DFT results

| Formula | Space group | Method | Mixing energy relative to GaN and GaAs in the F-43m structure [meV/atom] |
|---|---|---|---|
| Ga4As3N | P-43m | RPBE | 199 |